Ca$_{4}$FeN$_{4}$ (Ibca, #73); r2SCAN shifted to the HSE06 gap; real part of the refractive index for E ∥ a at 589 nm 3.25; refractive index n along [010] at λ = 589 nm 3.25; index of refraction for c-polarized light (589 nm) 3.43